## *SiH2OCH(CH2N(CH3)2)(CH3) → *SiHOCH(CH2N(CH3)2)(CH3) + *H on NiSi(111) (Ni/Si-term.)
RPBE//rev-vdW-DF2 results
remark: not checked against measurements; the surface itself rearranges
surface reaction energy ΔE, each adsorbate in its own cell: -0.42 eV

## bare Ru(0001) slab, inhibitor layer of hexamethyldisilazane (bound by SiMe3(NHSiMe3) → Si2C6H18N* + ½ H2), A = 1.57 nm² per cell
RPBE//r2SCAN+rVV10 results
remark: r2SCAN+rVV10 missed its lab check on layers' densities and losses
areal density at saturation (limit: no sites left, or further molecules bound more than 0.9 eV less strongly than the first): 1.9 molecules per nm²

## InGaZnO4 (amorphous, quench rate = 270 K/ps), In atom (bonded to 5 O; to 6 O without the defect; 2.55 Å from the defect) at an O vacancy (charge 0; the missing O was bonded to 2 In and 1 Ga; nearest metals Ga at 1.6 Å, In at 1.7 Å, In at 2.5 Å, In at 3.5 Å and In at 3.5 Å)
r2SCAN meta-GGA results
remark: such values missed their lab check, which had only other elements; a learned potential made the glass
C_Q(¹¹⁵In): 274 MHz
quadrupolar asymmetry parameter ηQ: 0.21

## H interstitial in an amorphous Ga-Zn mixed oxide (Ga:Zn = 5:1 by moles of metal), site mean
DD-PBE0 + transition-state theory with r2SCAN prefactors results
remark: a learned potential made the glass; not checked against measurements
lg(k/s⁻¹) for the lowest-barrier H jump from metal to metal at 100 °C in charge state -1: 2.2
lg(k/s⁻¹) for the lowest-barrier H jump from metal to metal at 250 °C in charge state -1: 5.3
lg(k/s⁻¹) for the lowest-barrier H jump from metal to metal at 400 °C in charge state -1: 7.1

## V_O centre in the near-interface region of Al2O3 on cation-terminated In0.5Ga0.5As(001), 5.8 Å into the amorphous Al2O3 from interface 2, the lower cation-terminated (001) face of In0.5Ga0.5As against Al2O3, at a site bonded to 3 Al
HISS results
remark: one site in one model; a metastable level in HSE06; a nearby site is lower; a lower state of another sort isn't counted; not converged with the cell's size; a lower structure may be missing; the same calculation in HSE06 missed its lab check
ε(+2/+1) − E_VBM, In0.5Ga0.5As: 0.79 eV

## ZrO2:Er (Pca2₁, 6.25% cation-site substitution, 1.56% of O sites vacant for charge balance), (001)-oriented film, ε = -2% (biaxial), one Zr30Er2O63 special quasirandom structure, monodomain, x1 along the long cell axis, x3 along P referenced to fluorite
DFT (PBEsol) results
remark: not checked against measurements
elastic constant C44: 78 GPa
elastic constant C55: 81 GPa
elastic constant C66: 122 GPa

## bare α-Al2O3(0001), band of the antisymmetric C-H stretch of CH3 bonded to Si (the higher in wavenumber of 2 such; 3 modes per cell) at the reacting site after the step SiMe3(NMe2) → SiMe3* + NMe2*, 1.4 nm² cell
DFT (PBEsol) results
remark: not checked against measurements; the product may have lower forms
infrared band strength per cell for out-of-plane polarisation: 0.1 km/mol

## Pt(111) (clean surface), C atom (in C8H10O2Ru; bonded to 2 H, C and Ru; one of 2 alike) of the adsorbed product of the step Ru(dmbd)(CO)3 → Ru(dmbd)(CO)2* + CO* (dmbd = 2,3-dimethylbutadiene), adsorption density 0.94 nm⁻²
r2SCAN ΔSCF on r2SCAN+rVV10 geometries results
remark: not checked against measurements; the program warned about the relaxation's electronic state; the product may have lower forms
core-level C 1s binding-energy shift (relative to C bonded to 2 H, C and Ru in gaseous Ru(dmbd)(CO)3, after adding the adsorbate-free surface's work function): -0.73 eV
initial-state part of the C 1s shift (relative to C bonded to 2 H, C and Ru in gaseous Ru(dmbd)(CO)3, after adding the adsorbate-free surface's work function): 1.44 eV
final-state (screening) part of the C 1s shift (relative to C bonded to 2 H, C and Ru in gaseous Ru(dmbd)(CO)3, after adding the adsorbate-free surface's work function): -2.17 eV

## non-crystalline In–Ga–Zn oxide with [In]:[Ga]:[Zn] = 3:2:1, In atom (with a share of the trapped electrons; neighbours O at 2.13, 2.17 and 2.18 Å; nearest metal In at 2.87 Å; 2.81 Å from the defect) at interstitial H (charge -1; as a hydroxyl; nearest metals Zn at 2.5 Å, Ga at 2.5 Å, In at 2.7 Å, In at 2.8 Å and Ga at 3.0 Å)
LAK on r2SCAN geometries results
remark: such values missed their lab check, which had only other elements; a learned potential made the glass; metals trap two of the electrons, and in HSE06 such forms are almost never as stable as charge +1; the sign means little, as η is near 1
C_Q(¹¹⁵In): -253 MHz
quadrupolar asymmetry parameter ηQ: 0.82

## gaseous PH2Br⁻, doublet, anion of: bromophosphine
ωB97X-D3(BJ) results
ZPVE: 0.426 eV

## free-standing (100) slab of tetragonal (P42/nmc) ZrO2 with 8 cation layers, indices for (a, b, c) = (3.6, 3.6, 5.2) Å, 4 H2O(ads) per 37 Å² on each side
r2SCAN+rVV10 results
remark: not checked against measurements; some molecules are loosely bound and turn easily; sensitive to the arrangement of H
magnitude of the vacuum potential step across the slab: 0.01 eV

## Al–H bond scission of AlH* to Al* + H* over Ir(111)
RPBE//rev-vdW-DF2 results
remark: an earlier saddle may be higher
activation barrier relative to the adsorbed reactant: 0.30 eV